{"formula": "a-In–Ga–Zn–O with cation ratio In:Ga:Zn = 1:2:1", "case": "O atom (neighbours Ga at 1.82 Å (which has 3 O), Ga at 1.87 Å (4 O), In at 2.38 Å (5 O); 2.36 Å from the defect) at an O vacancy holding one H (charge +1; as H on metal; the missing O was bonded to 1 In and 2 Ga; nearest metals Ga at 1.9 Å, In at 2.1 Å, Ga at 2.4 Å, Zn at 2.8 Å and In at 3.6 Å)", "xc": "HSE06 on r²SCAN geometries", "remark": "such values missed their lab check; a learned potential made the glass", "electric quadrupole coupling constant C_Q of the O-17 nucleus [MHz]": 7.05, "ηQ": 0.25}
{"formula": "a-InGaO (In:Ga = 1:1)", "case": "O atom (bonded to 3 Ga at 1.83 to 2.00 Å), quenched structure 5, no defects", "xc": "r²SCAN", "remark": "such values missed their lab check; a learned potential made the glass", "electric quadrupole coupling constant C_Q of the O-17 nucleus [MHz]": 5.21, "ηQ": 0.54}
{"formula": "a-InGaO (In:Ga = 1:5)", "case": "O atom (bonded to 3 Ga; 3.65 Å from the defect) at an O vacancy (charge 0; the missing O was bonded to 1 In and 2 Ga; nearest metals Ga at 1.6 Å, Ga at 2.1 Å, In at 2.2 Å, Ga at 3.0 Å and Ga at 3.3 Å)", "xc": "LAK on r²SCAN geometries", "remark": "such values missed their lab check; a learned potential made the glass", "electric quadrupole coupling constant C_Q of the O-17 nucleus [MHz]": 4.34}
{"formula": "amorphous In-Ga-Zn oxide (In:Ga:Zn = 1:4:1)", "case": "O atom (bonded to 1 In, 1 Ga and 1 Zn; 2.86 Å from the defect) at an O vacancy holding one H (charge +1; as H on metal; the missing O was bonded to 1 In and 2 Ga; nearest metals Ga at 2.0 Å, In at 2.1 Å, Ga at 2.2 Å, Ga at 3.1 Å and In at 3.6 Å)", "xc": "r²SCAN", "remark": "such values missed their lab check; a learned potential made the glass", "electric quadrupole coupling constant C_Q of the O-17 nucleus [MHz]": 5.06, "ηQ": 0.72}
{"formula": "a-In–Ga–Zn–O with cation ratio In:Ga:Zn = 1:3:6", "case": "O atom (bonded to 1 Ga and 2 Zn at 1.80 to 2.00 Å), quenched structure 6, no defects", "xc": "HSE06 on r²SCAN geometries", "remark": "such values missed their lab check; a learned potential made the glass", "electric quadrupole coupling constant C_Q of the O-17 nucleus [MHz]": 4.34}
{"formula": "a-InZnO (In:Zn = 1:1)", "case": "O atom (bonded to 2 In and 1 Zn; to 3 In and 1 Zn without the defect; 3.70 Å from the defect) at an O vacancy with one H 3.6 Å away (charge -1; as H on metal; the missing O was bonded to 1 In and 3 Zn; the metals nearest to the vacant site are In at 2.0 Å, Zn at 2.1 Å, In at 2.4 Å, In at 2.6 Å and Zn at 3.1 Å)", "xc": "r²SCAN", "remark": "such values missed their lab check; a learned potential made the glass; it may ionize in a larger cell; metals trap two of the electrons, and in HSE06 such forms are almost never as stable as charge +1; the sign means little, as η is near 1", "electric quadrupole coupling constant C_Q of the O-17 nucleus [MHz]": 4.40, "ηQ": 0.92}
{"formula": "a-In–Ga–Zn–O with cation ratio In:Ga:Zn = 3:1:1", "case": "O atom (bonded to 2 In and 2 Zn; 2.88 Å from the defect) at an O vacancy holding two H (charge 0; as two H on metals; the missing O was bonded to 3 In and 1 Zn; nearest metals In at 2.1 Å, In at 2.1 Å, Zn at 2.3 Å, In at 2.5 Å and Zn at 2.9 Å)", "xc": "r²SCAN", "remark": "such values missed their lab check; a learned potential made the glass", "electric quadrupole coupling constant C_Q of the O-17 nucleus [MHz]": 2.75, "ηQ": 0.81}
{"formula": "In2O3 in the amorphous state", "case": "O atom (bonded to 3 In; 3.49 Å from the defect) at two interstitial H from a split H2 (charge 0; as one H on metal and a hydroxyl; the metals nearest to either H are In at 1.9 Å, In at 2.1 Å, In at 2.6 Å, In at 2.6 Å and In at 3.1 Å)", "xc": "LAK on r²SCAN geometries", "remark": "such values missed their lab check; a learned potential made the glass; includes a lasting rearrangement of the glass", "electric quadrupole coupling constant C_Q of the O-17 nucleus [MHz]": 1.62}
{"formula": "a-In–Ga–Zn–O with cation ratio In:Ga:Zn = 2:1:2", "case": "O atom (bonded to 2 In, 1 Ga and 1 Zn; 3.06 Å from the defect) at an O vacancy with one H 2.2 Å away (charge -1; as H on metal; the missing O was bonded to 3 In and 1 Ga; the metals nearest to the vacant site are Ga at 1.6 Å, In at 2.2 Å, In at 2.5 Å, In at 2.5 Å and Ga at 3.4 Å)", "xc": "LAK on r²SCAN geometries", "remark": "such values missed their lab check; a learned potential made the glass; it may ionize in a larger cell; metals trap two of the electrons, and in HSE06 such forms are almost never as stable as charge +1", "electric quadrupole coupling constant C_Q of the O-17 nucleus [MHz]": 2.71}
{"formula": "a-InZnO (In:Zn = 2:1)", "case": "O atom (bonded to 3 In and 1 Zn at 1.95 to 2.26 Å), quenched structure 6, no defects", "xc": "HSE06 on r²SCAN geometries", "remark": "such values missed their lab check; a learned potential made the glass", "electric quadrupole coupling constant C_Q of the O-17 nucleus [MHz]": 2.18}
{"formula": "a-In–Ga–Zn–O with cation ratio In:Ga:Zn = 3:2:1", "case": "O atom (bonded to 3 In and 1 Zn at 2.01 to 2.29 Å), quenched structure 6, no defects", "xc": "HSE06 on r²SCAN geometries", "remark": "such values missed their lab check; a learned potential made the glass", "electric quadrupole coupling constant C_Q of the O-17 nucleus [MHz]": 1.47}
{"formula": "a-InGaO (In:Ga = 1:2)", "case": "O atom (bonded to 2 In and 1 Ga; 2.18 Å from the defect) at an O vacancy with two H 3.5 and 4.1 Å away (charge 0; as two H on metals; the missing O was bonded to 1 In and 2 Ga; the metals nearest to the vacant site are Ga at 2.0 Å, In at 2.0 Å, Ga at 2.3 Å, In at 3.0 Å and In at 3.5 Å)", "xc": "r²SCAN", "remark": "such values missed their lab check; a learned potential made the glass", "electric quadrupole coupling constant C_Q of the O-17 nucleus [MHz]": 5.64, "ηQ": 0.55}